the tetragonal polymorph of ZrO₂ (P42/nmc) (ε_xx = ε_yy = -2% referred to the polar phase's (101) plane, this phase's own lowest-energy orientation) was studied in DFT (PBEsol) (remark: the same calculation in r2SCAN+rVV10 missed its lab check), where its energy difference from the polar Pca2_1 film, E − E_film(Pca2_1) equals 23.7 meV per formula unit.
Within DFT (r2SCAN), Zr at the Σ13 (510)[001] symmetric tilt grain boundary in fcc Cu (solute concentration at the boundary of 1 atom/0.98 nm²) (remark: this method missed its lab check) is found to have a solute binding energy at the most stable site relative to a substitutional site in bulk Cu, negative if bound of -1.86 eV.
Within r²SCAN-D4/SMD//B3LYP-D4, Mo–O bond cleavage in MoO₂(OH)-OMoO₂OH (a cluster model of MoO₃) by H₃PO₄ in aqueous solution (2 additional explicit H₂O, etchant at 1 mol L⁻¹, path starting with binding of the new group at the metal center) (remark: this method missed its lab check; a lower path may exist; the metal has fewer neighbors than in many solids, so may react far more easily than its film; the metal may hold too few waters; ωB97M-V's barriers on metals are below measured ones; forms with a further bridge, which can be much lower, were left out) is found to have a Gibbs free energy of activation ΔG‡ at 25 °C for the greatest climb from the reactants or any previously reached minimum of 30.3 kJ/mol and a log10 of the reaction rate per bond in 1/s from the Eyring equation at 25 °C with 1 M etchant of 7.5.
Within HSE06 on r²SCAN geometries, an H atom (of a hydroxyl; nearest O at 0.987 and 1.68 Å; its O has Ga at 1.84 Å (which has 4 O), In at 2.10 Å (6 O)) at interstitial H (charge -1; as a hydroxyl; nearest metals Ga at 2.2 Å, In at 2.6 Å, Ga at 2.8 Å, Ga at 2.8 Å and Ga at 3.1 Å) in amorphous In-Ga mixed oxide with a molar In-to-Ga ratio of 1:5 (remark: such values missed their lab check, which had only other elements; a learned potential made the glass; metals trap two of the electrons, and in HSE06 such forms are almost never as stable as charge +1; includes a lasting rearrangement of the glass) is found to have a NQCC C_Q for ²H of 0.221 MHz and an asymmetry parameter η of the electric field gradient tensor of 0.09.